Computed values

compound; symmetry; method; remark; result
bismuth antimonide BiSb11; Cm, no. 8; r²SCAN+rVV10; -; "number of 5p electrons per antimony atom in filled states 3.2; band center ε_5p − E_F of occupied Sb states -3.45 eV"
Y3Ni8Ir; R-3m; r2SCAN; -; "magnitude of the Ni spin magnetic moment with spin-orbit coupling 0.37 Bohr magnetons; net spin moment with SOC 2.31 μB per formula unit"
CaTi4Ir5 intermetallic; P4/mmm, no. 123; r2SCAN; -; "Ti–Ir nearest-neighbor distance 2.56 Å; NN Ca–Ca separation 3.01 Å"
K3LaU2S6; C2/m; r²SCAN+rVV10; -; saturation magnetisation μ_0M_s 0.21 T
cesium potassium tungsten sulfide Cs3KW2S8; P-3m1, no. 164; r²SCAN+rVV10 shifted to the HSE06 gap; -; "refractive index for 589 nm light polarised normal to the c axis 2.27; refractive index along the c axis at 589 nm 2.32"
Ir3Te2Se6; R-3; r2SCAN; -; calculated energy band gap 0.00 eV
antifluorite Li2S; -; r²SCAN shifted to the HSE06 gap; -; "photon energy at which the direct absorption coefficient reaches 10 μm⁻¹ 5.71 eV; linear absorption coefficient (direct transitions, 589 nm) 0.00 per μm; ideal solar conversion efficiency of a 0.5 micron thick PV cell without phonon-assisted absorption 0.0 %"
lithium gadolinium ytterbium sulfide LiGdYbS3; C2/m, no. 12; r2SCAN; -; magnetic moment 0.00 μB per atom
yttrium rhodium silicide Y2RhSi3; Fmmm, no. 69; r2SCAN; -; "Rh–Si nearest-neighbor distance 2.33 Å; Y–Si nearest-neighbor distance 3.09 Å"
TlPm(SO4)2; C2/m, no. 12; r2SCAN; -; VB1–VB2 splitting 0.03 eV
C14H12MnN2O6; P2_1/c, no. 14; r²SCAN+rVV10; -; "electric field gradient (EFG) V_zz at nitrogen nuclei -10.8 ×10²¹ V/m²; N quadrupolar asymmetry parameter η_Q 0.36; magnitude of C_Q(N) 5.35 MHz; highest NQR transition frequency for N 4.50 MHz; electric field gradient (EFG) V_zz at manganese nuclei 2.22 ×10²¹ V/m²; Mn quadrupolar asymmetry parameter η_Q 0.04"
yttrium scandium copper telluride Y3Sc3CuTe2; P-62m, no. 189; r2SCAN; -; mean ε2 over 800–2500 nm (interband only, no Drude term) 25
rubidium strontium cerium oxide Rb2SrCeO4; P2/m, no. 10; r²SCAN with spin–orbit coupling; -; "magnitude of the valence-band spin splitting 0.00 meV; VB spin-splitting coefficient α 0.00 eV Å; spin splitting of the conduction band 0.00 meV; linear spin-splitting coefficient of the conduction band 0.00 eV Å"
Sc2NiSn; P21/m; r2SCAN; -; "ω_p 1.83 eV; RMS Fermi velocity 2.67 ×10⁵ m/s; ρ·λ 42.4 ×10⁻¹⁶ Ω m²; lowest plasma frequency ω_p 1.63 eV; maximum Drude plasma frequency 1.97 eV; resistivity scaling figure of merit ρλ for the best axis 36.7 ×10⁻¹⁶ Ω m²"
DyYS2Br2; Pmm2; r²SCAN+rVV10 shifted to the HSE06 gap; 4f levels left out; "photon energy at which the direct absorption coefficient reaches 1 μm⁻¹ 4.23 eV; calculated absorption threshold measured from the band-gap energy 0.43 eV; photon energy at which the direct absorption coefficient reaches 10 μm⁻¹ 4.37 eV; linear absorption coefficient (direct transitions, 589 nm) 0.00 per μm; ideal solar conversion efficiency of a 0.5 micron thick PV cell without phonon-assisted absorption 0.0 %"
Y2AuIn intermetallic; Fm-3m, no. 225; r2SCAN; -; "real part of the dielectric function at 633 nm 2.1; ε_2 at 633 nm 14"
ScTe3; P21/m; r²SCAN+rVV10; -; "wavelength of the dip in reflectivity 500 nm; reflectance at the dip 31 %"
lutetium cobalt germanide Lu2CoGe2; C2/m, no. 12; r2SCAN; -; stiffness matrix element C46 9.0 GPa
Sc3Rh2Zn intermetallic; P4/mmm, no. 123; r2SCAN; -; "unscreened plasma energy of the conduction electrons 4.52 eV; energy of the lowest plasmon mode 12.33 eV; −Re(ε)/Im(ε) at a wavelength of 633 nm 0.33; total solar absorptance of an opaque surface 43 %; daylight transmittance of a 10 nm film 41 %; hyperbolic spectral bandwidth Δ(ħω) 0.00 eV"
copper cobalt aluminum oxide CuCoAlO4; P4_122, no. 91; r²SCAN+U shifted to the HSE06 gap; -; "zero-frequency electronic refractive index 2.44; optical dielectric constant 5.97; optical constant n at 589 nm 3.11; zero-frequency electronic birefringence Δn(0) 0.115; Δn at 589 nm 0.563; photon energy at which the direct absorption coefficient reaches 1 μm⁻¹ 1.91 eV"
AuZn8; I4/mmm; r2SCAN; -; formation energy -0.03 eV/atom
Nb4Zn5 intermetallic; I4/mmm, no. 139; r2SCAN; -; (ρλ)_max (worst transport axis) 23.0 ×10⁻¹⁶ Ω m²
cesium rubidium plutonium fluoride CsRb2PuF6; P2_1/c, no. 14; r2SCAN; -; m(Pu) 4.37 Bohr magnetons
TeSe; P212121; r²SCAN+rVV10; -; volume per atom 34.9 Å³/atom